With r²SCAN+rVV10, we obtain for a single Sn adatom at an A step (with a square microfacet) of Hf(0001) (remark: this method missed its lab check on barriers; the slab's magnetism may be an artefact) an Ed on the upper terrace (hop mechanism) of 0.207 eV, a step-edge diffusion barrier (hopping along the step's foot) of 0.329 eV, a downhill hopping barrier across the step, from the upper edge of 1.158 eV, an excess energy of the hop-down transition state over the terrace-hop transition state of 0.908 eV, an activation energy for step descent via the exchange mechanism, starting at the upper edge of 0.408 eV and an additional step-edge barrier for exchange descent, taken as descent saddle energy minus terrace saddle energy of 0.158 eV.

With GGA-PBEsol, we obtain for a single W adatom at a B step (with a triangular microfacet) of Ir(111) (remark: the same calculation in r2SCAN+rVV10 missed its lab check on barriers; the adatom is metastable, as it's lower once it enters or rearranges the surface) an Ed on the upper terrace (hop mechanism) of 0.662 eV, a step-edge diffusion barrier (hopping along the step's foot) of 1.062 eV, a downhill hopping barrier across the step, from the upper edge of 0.662 eV, an excess energy of the hop-down transition state over the terrace-hop transition state of 0.299 eV, an activation energy for step descent via the exchange mechanism, starting at the upper edge of 0.380 eV and an additional step-edge barrier for exchange descent, taken as descent saddle energy minus terrace saddle energy of 0.018 eV.

With GGA-PBEsol, we obtain for a single W adatom at an A step (with a square microfacet) of Cu(111) (remark: the same calculation in r2SCAN+rVV10 missed its lab check on barriers; the adatom is metastable, as it's lower once it enters or rearranges the surface) an Ed on the upper terrace (hop mechanism) of 0.084 eV, a step-edge diffusion barrier (hopping along the step's foot) of 0.445 eV, a downhill hopping barrier across the step, from the upper edge of 0.987 eV, an excess energy of the hop-down transition state over the terrace-hop transition state of 0.861 eV, an activation energy for step descent via the exchange mechanism, starting at the upper edge of 0.013 eV and an additional step-edge barrier for exchange descent, taken as descent saddle energy minus terrace saddle energy of -0.113 eV.

With RPBE, we obtain for an isolated Cr adatom at the B-type step (triangular microfacet) on Au(111) (remark: the same calculation in r2SCAN+rVV10 missed its lab check on barriers) an Ed on the upper terrace (hop mechanism) of 0.088 eV, a step-edge diffusion barrier (hopping along the step's foot) of 0.270 eV, a downhill hopping barrier across the step, from the upper edge of 0.351 eV, an excess energy of the hop-down transition state over the terrace-hop transition state of 0.281 eV, an activation energy for step descent via the exchange mechanism, starting at the upper edge of 0.066 eV and an additional step-edge barrier for exchange descent, taken as descent saddle energy minus terrace saddle energy of -0.004 eV.

With r²SCAN+rVV10, we obtain for a single Mg adatom at an A step (with a square microfacet) of Re(0001) (remark: this method missed its lab check on barriers) an Ed on the upper terrace (hop mechanism) of 0.081 eV, a step-edge diffusion barrier (hopping along the step's foot) of 0.274 eV, a downhill hopping barrier across the step, from the upper edge of 0.475 eV and an excess energy of the hop-down transition state over the terrace-hop transition state of 0.427 eV.

With GGA-PBEsol, we obtain for a single Mo adatom at an A step (with a square microfacet) of Al(111) (remark: the same calculation in r2SCAN+rVV10 missed its lab check on barriers; a lower site may have been missed; the adatom is metastable, as it's lower once it enters or rearranges the surface) an Ed on the upper terrace (hop mechanism) of 0.270 eV, a step-edge diffusion barrier (hopping along the step's foot) of 0.570 eV, a downhill hopping barrier across the step, from the upper edge of 1.387 eV, an excess energy of the hop-down transition state over the terrace-hop transition state of 1.118 eV, an activation energy for step descent via the exchange mechanism, starting at the upper edge of 0.311 eV and an additional step-edge barrier for exchange descent, taken as descent saddle energy minus terrace saddle energy of 0.041 eV.